First-principles data

Compound	Space group	System	Theory	Remark	Result
methylated amorphous SiO2 (a model of SiOCH), with 2.8 Si-CH3 and 1.4 OH per nm²	-	reaction Ru(tmm)(CO)3 → Ru(tmm)(CO)2* + CO (Ru(tmm)(CO)3 = tricarbonyl(trimethylenemethane)ruthenium) at a full inhibitor layer of HCOOH (bound by HCOOH + OH* → CHO2* + H2O; 1.4 per nm²), less one molecule per cell,, 1.45 nm² cell	r²SCAN+rVV10	not checked against measurements; an unconfirmed saddle; one patch of a glass that a learned potential made; the slab may have a lower form	TS energy relative to separated reactants 1.26 eV; activation energy E_a referenced to the adsorbed state 1.80 eV; shift of the transition-state energy by the inhibitor, inhibited less uninhibited surface, each at its best site 0.06 eV
an isolated pair of neutral Ti and Co atoms	-	lowest electronic state found, classical scattering by the repulsive part of the potential, Co striking Ti at rest, by laboratory energy	scalar-relativistic r²SCAN	not checked against measurements	nuclear stopping cross section per target atom at a projectile energy of 223 eV 314 eV Å²; nuclear stopping cross section per target atom at a projectile energy of 669 eV 592 eV Å²; nuclear stopping cross section per target atom at a projectile energy of 2231 eV 1100 eV Å²; nuclear stopping cross section per target atom at a projectile energy of 6694 eV 1680 eV Å²
amorphous In-Ga-Zn oxide (In:Ga:Zn = 1:3:6)	-	O atom (of a hydroxyl; neighbours Ga at 1.98 Å (which has 4 O), Zn at 2.07 Å (5 O), Zn at 2.10 Å (4 O); H at 0.975 Å; 0.97 Å from the defect) at interstitial H (charge -1; as a hydroxyl; nearest metals Ga at 2.4 Å, Zn at 2.5 Å, Zn at 2.6 Å, Zn at 2.7 Å and Ga at 2.9 Å)	r²SCAN	not checked against measurements; a learned potential made the glass; metals trap two of the electrons, and in HSE06 such forms are almost never as stable as charge +1; includes a lasting rearrangement of the glass; without the cell's charged background, about 0.2 eV higher per unit of positive charge; with the core hole its sign may differ	initial-state O 1s core-level shift (CLS) from the mean O binding energy in the defect-free film 1.49 eV; ΔE_B(O 1s, initial state) with respect to the same site in the defect-free cell 1.29 eV
amorphous InGaZnO_x (In/Ga/Zn molar ratio 4/1/1)	-	In atom (bonded to 5 O at 2.06 to 2.29 Å), melt-quench model no. 2, without defects	LAK on r²SCAN geometries	such values missed their lab check, which had only other elements; a learned potential made the glass; the sign means little, as η is near 1	¹¹⁵In C_Q -129 MHz
the gas-phase reaction HCl + cyclo[NHSiH2NHSiH2] → NH2SiH2NHSiH2Cl	-	second reactant: a molecular model of a silazane ring of two Si; surface modeled: silicon nitride	PBE0-D3(BJ)//ωB97X-D3(BJ)	not checked against measurements; a structure keeps a stray imaginary mode	heat of reaction ΔH at 298 K -135.6 kJ mol⁻¹
GaN (wurtzite), In content 8.33% of cation sites	-	(0001) epitaxial film, -3% biaxial strain, alloy modeled by one Ga44In4N48 SQS	GGA-PBEsol	the same calculation in r2SCAN+rVV10 missed its lab check	ε_∞ perpendicular to c 5.81; out-of-plane optical dielectric constant (parallel to c) 6.27
amorphous InGaZnO4	-	O atom (bonded to 1 In, 2 Ga and 1 Zn; 3.82 Å from the defect) at interstitial H (charge -1; as H on metal; nearest metals Zn at 1.7 Å, Ga at 1.9 Å, In at 3.0 Å, In at 3.3 Å and Zn at 3.4 Å)	r²SCAN	not checked against measurements; a learned potential made the glass; usually not the lowest form at this charge; without the cell's charged background, about 0.2 eV higher per unit of positive charge; with the core hole its sign may differ	initial-state O 1s core-level shift (CLS) from the mean O binding energy in the defect-free film 0.27 eV; ΔE_B(O 1s, initial state) with respect to the same site in the defect-free cell -0.04 eV
Mo atom inserted into amorphous GeO2	-	q = +1, cell-to-cell mean	r²SCAN+rVV10 on r²SCAN geometries	not checked against measurements; a learned potential made the glass; charge or spin leaves the guest in some cells; a lower path may be missing	E_m for migration 10 Å away from the lowest-energy site 4.92 eV
reaction Mo(C6H6)(CO)3* + O* → Mo(CO)3* + cyclo[CH(O)CHCHCHCHCH]* on Mo(110)	-	-	harmonic transition-state theory on RPBE//rev-vdW-DF2	only an estimate, as no saddle converged	common logarithm of the rate constant of the forward reaction in s⁻¹ per site, at 200 °C and unit coverages -24.7; common logarithm of the rate constant of the forward reaction in s⁻¹ per site, at 300 °C and unit coverages -18.1; common logarithm of the rate constant of the forward reaction in s⁻¹ per site, at 400 °C and unit coverages -13.4; log10 of the backward rate constant in site⁻¹ s⁻¹ at 300 °C and unit coverages -5.9
orthorhombic Hf0.5Zr0.5O2 MIM structure (W(001) electrodes, O excess of 6.0 atoms/nm²)	-	Hf atom (bonded to 6 O at 1.95 to 2.74 Å and 1 F at 2.23 Å; bonded to the added F; 3.2 Å into the orthorhombic Hf0.5Zr0.5O2 from the electrode's outer plane that the polarization points away from) at F on O's site (1.9 Å into the orthorhombic Hf0.5Zr0.5O2 from the electrode's outer plane that the polarization points away from) in a stack	r²SCAN ΔSCF	atoms' shifts narrowly missed their lab check; one small model of the interface; the stack has a lower, rebuilt form; the shift's zero is unsure by a few tenths of an eV; the frozen core made Hf's shifts 21% too large in test molecules	core-level Hf 4f binding-energy shift (relative to the mean line 3 to 5.5 Å from the metal in the orthorhombic Hf0.5Zr0.5O2 without the defect) -0.09 eV
the reaction CH2CCH2* → CH2C* + CH2* on Ni-terminated δ-Ni2Si(100) (axes b < a < c)	-	-	RPBE//rev-vdW-DF2	-	transition-state energy relative to the adsorbed reactant 1.06 eV; apparent activation barrier, referenced to the gas-phase reactant 0.18 eV
Cu2O(100) with 5.6 bridging OH per 100 Å² (model for the native oxide on copper)	-	reaction O-H* + HfCl4 → O-HfCl3* + HCl at a full inhibitor layer of bis(dimethylamino)dimethylsilane (bound by SiMe2(NMe2)2 + H* → SiC4H12N* + C2H7N; 1.4 per nm²), less one molecule per cell,, 1.43 nm² slab cell, gas phase at 10 Pa	transition-state theory on r²SCAN+rVV10	not checked against measurements; from a constrained structure, not a true saddle; the true top may be higher; with estimated vibrations	log10 of the attempt frequency for reaction from the adsorbed state in s⁻¹ at 250 °C 13.1; log10 of the reaction probability per impingement at T = 250 °C 0.0
ligand dissociation step on Ir(211) (SiHOC(CF3)(CHC(CF3)(O))* → hfac* + SiH*)	-	hfac: hexafluoroacetylacetonate	rev-vdW-DF2	-	transition-state O–Si bond length for the bond being broken 2.00 angstrom; imaginary frequency of the transition state (magnitude, rigid slab) 174 cm^-1; net Bader charge on the adsorbate in the activated complex -0.08 e; zero-point energy correction to the forward activation energy -0.02 eV
Al–Ag pair (neutral atoms, isolated)	-	lowest potential curve found, separated-atom asymptote set to zero	scalar-relativistic LDA	not checked against measurements	pair potential V(r) at r = 0.5 Å 1150.5 eV; pair potential V(r) at r = 0.6 Å 654.9 eV; pair potential V(r) at r = 0.7 Å 398.4 eV; pair potential V(r) at r = 0.8 Å 252.3 eV; pair potential V(r) at r = 0.9 Å 159.4 eV; pair potential V(r) at r = 1 Å 98.74 eV
originally adsorbate-free NiSi(010) (space group setting Pnma, shortest cell edge b) after an uptake of 21.3 H atoms/nm²	-	cell area 1.13 nm²	r²SCAN+rVV10	a rebuilt layer, which a real surface needn't reach; the starting surface has a lower form	mean net atomic charge (Bader) before modification, surface Ni that gains 1 added H neighbours -0.44 e; mean net atomic charge (Bader) after modification, surface Ni with 1 added H neighbors -0.44 e; mean interatomic distance, prior to modification, along the Ni–Si back bonds that stay intact, for surface Ni binding 1 added H 2.380 angstrom; d_bb(Ni–Si), mean over intact back bonds, after modification, surface Ni bonded to 1 added H 2.306 angstrom
a single Pt adatom on Pt(111) under 1.5% of biaxial compression	-	-	r²SCAN+rVV10	the program warned about an electronic state	distance to the closest Pt atom at the energetically most favorable site 2.54 angstrom; elevation above the unadsorbed surface's outermost atom at the energetically lowest site 1.92 angstrom; QTAIM (Bader) charge at the minimum-energy site -0.02 e; unsigned Hirshfeld spin moment of the adatom in its ground-state adsorption site 0.00 Bohr magnetons; hcp−fcc hollow-site energy difference 0.240 eV
gaseous FeCpCl(CO)⁻	-	quartet, anion of: carbonylchloro(cyclopentadienyl)iron	r²SCAN-D4//ωB97X-D3(BJ)	a ground state's spin is unsure	change in electronic energy from quartet to doublet -0.25 eV
O vacancy near the amorphous HfO2/amorphous InGaZnO4 interface	-	0.7 Å into the amorphous HfO2 from interface 2, total charge 0, reaction: the O vacancy + H2 → 2 H on its cations	HISS	one path at one site in one model; not checked against measurements	reverse energy barrier 1.62 eV
reaction Mo(N(CH3)2)3(NH3)* → Mo(N(CH3)2)3* + NH3* on Mo/N-terminated β-Mo2N(001)	-	-	harmonic transition-state theory on rev-vdW-DF2	this method missed its lab check on barriers; the program warned about an electronic state	log10 of the backward rate constant in site⁻¹ s⁻¹ at 300 °C and unit coverages -3.9
amorphous InGaZnO_x (In/Ga/Zn molar ratio 5/1/6)	-	O atom (bonded to 2 In and 2 Zn at 1.93 to 2.24 Å), melt-quench model no. 2, without defects	r²SCAN	such values missed their lab check; a learned potential made the glass; the sign means little, as η is near 1	C_Q(¹⁷O) 2.13 MHz; quadrupole asymmetry parameter η 0.91
Si dangling bond (backed by three O) with added O near the interface of SiO2 on Si(001)	-	3.1 Å from interface 1 on the amorphous SiO2 side	r²SCAN	one site in one model; the site was built around H, so may be tight; a lower structure may be missing; the defect moves or rebonds away from this site; not checked against measurements	passivation reaction energy referenced to molecular O2 (E_F at Si mid-gap, negative = exothermic) -4.01 eV; passivation reaction energy (negative if exothermic) from H2O, releasing H2 (Fermi level at mid-gap of Si) -1.53 eV
reaction SiCl2I2* → SiCl2I* + I* on Si-terminated ZrSi2(021) (axes c < a < b)	-	-	harmonic transition-state theory on optB88-vdW//rev-vdW-DF2	the same calculation in rev-vdW-DF2 missed its lab check on barriers; the saddle is mainly another motion than the bond's breaking	log10 of the rate constant of the forward reaction in s⁻¹ at 200 °C 12.4; log10 of the rate constant of the forward reaction in s⁻¹ at 300 °C 12.3; log10 of the rate constant of the forward reaction in s⁻¹ at 400 °C 12.2; log10 of the backward rate constant in site⁻¹ s⁻¹ at 300 °C and unit coverages -2.4; reactive sticking coefficient at 300 °C (log10) 0.0
amorphous InGaZnO_x (In/Ga/Zn molar ratio 1/3/2)	-	O atom (neighbours Ga at 1.83 Å (which has 4 O), Ga at 1.88 Å (3 O), Ga at 1.90 Å (4 O); 3.08 Å from the defect) at an O vacancy holding one H (charge 0; as H on metal; the missing O was bonded to 3 Ga; nearest metals Ga at 1.9 Å, Ga at 1.9 Å, Ga at 2.0 Å, Ga at 3.3 Å and Ga at 3.3 Å)	LAK on r²SCAN geometries	not checked against measurements; a learned potential made the glass; it may ionize in a larger cell; this form is never the stable one in HSE06	¹⁷O Fermi contact term -81.0 MHz; ¹⁷O hyperfine principal value (smallest in magnitude) -73.0 MHz; intermediate-magnitude ¹⁷O A-tensor principal component -74.0 MHz; ¹⁷O hyperfine tensor eigenvalue of greatest magnitude -97.0 MHz
SiHCH3 on Si-terminated tetragonal WSi2(112)	-	-	rev-vdW-DF2	-	shortest Si(adsorbate)–Si(surface) bond length 2.28 angstrom; minimum adsorbate–surface Si–W distance 2.62 angstrom; carbon–hydrogen bond length in the adsorbate 1.10 angstrom; carbon–silicon bond length in the adsorbate 1.88 angstrom; silicon–hydrogen bond length in the adsorbate 1.50 angstrom
near-interface N dangling bond back-bonded to two Ga and one Al for SiO2 on polar Al0.25Ga0.75N faces	-	Al0.25Ga0.75N side, 1.1 Å from interface 2 (N-polar (000-1) Al0.25Ga0.75N/SiO2), E_F = 0 at the VBM of Al0.25Ga0.75N, molecular H2 reservoir	HISS	one site in one model; not checked against measurements	E_f from the H-passivated site, q = 0 2.73 eV; E_f from the H-passivated site, q = -1 4.93 eV
clean Ru(0001)	-	surface Ru atom (bonded to 9 Ru, and to Cl of the adsorbate; level with the adsorbate-free surface's top heavy atom; one of 5 alike) beside reacted Si(nPr)Cl3 (split into C3H7Cl2Si (on Ru) and Cl (on Ru)), coverage = 0.99/nm2	r²SCAN on r²SCAN+rVV10 geometries	other products may be lower	ground-state partial charge on Ru from Bader analysis 0.07 e; QTAIM charge of Ru in the presence of the core hole, including the hole's charge -0.21 e
β phase of the clean GaAs(001)-c(4×4) surface	-	reaction Si2H6(g) → SiH3* + SiH3* (dissociative adsorption) at the two atoms of one dimer (bare As and bare As), central member of a block of dimers, supercell area 1.28 nm²	transition-state theory on RPBE//r²SCAN+rVV10	r2SCAN+rVV10 missed its lab check on barriers	log10 of the reaction rate per free site in s⁻¹ from the gas at 1 Torr and 400 °C -13.5; log10 of the reaction rate per free site in s⁻¹ from the gas at 1 Torr and 550 °C -10.6; log10 of the reaction rate per free site in s⁻¹ from the gas at 1 Torr and 700 °C -8.6
ordered In0.125Al0.875N	No. 8	Mo_{i}, ordered phase of the alloy	HSE	-	nearest-neighbour distance d_NN of Mo (neighbour: N), charge +4 1.77 angstrom; nearest-neighbour distance d_NN of Mo (neighbour: N), charge +3 2.08 angstrom; nearest-neighbour distance d_NN of Mo (neighbour: N), charge +2 2.10 angstrom; nearest-neighbour distance d_NN of Mo (neighbour: N), charge +1 2.23 angstrom; nearest-neighbour distance d_NN of Mo (neighbour: N), charge 0 2.24 angstrom
electron-induced dipolar dissociation of gaseous SnCl4(PH3) into Cl⁻ and SnCl3(PH3)⁺	-	-	r²SCAN-D4//ωB97X-D3(BJ)	not checked against measurements	0 K thermochemical threshold energy 6.85 eV
Si(100)-(2×1), with one Cl on each dimer atom	-	one impact of a neutral 35 eV Ar atom, incident along the normal, aimed at a point 0.1 Å from the middle of the widest gap between the top atoms, on a line that passes 1.90 Å from Si 1.2 Å below the top and 0.15 Å from Si 2.5 Å below the top, slab at 0 K, at the moment of the greatest force on the projectile	r²SCAN+rVV10 on r²SCAN geometries	not checked against measurements; one trajectory, not a mean	system potential energy measured from that of the unperturbed target and the free projectile 18.04 eV
single Ga adatom on a free-standing pristine 1T-ZrS2 monolayer	-	-	RPBE on r²SCAN+rVV10 geometries	the same calculation in r2SCAN+rVV10 missed its lab check	E_b at the lowest-energy site, relative to the free atom (positive = bound) 2.07 eV
Co(CH2CHCH2)(CO)(ads) → Co(CO)(ads) + CH2CHCH2(ads) on mixed-terminated (Co/Si) CoSi2(110)	-	-	RPBE//rev-vdW-DF2	a much lower path may exist	transition-state energy relative to the adsorbed reactant 1.48 eV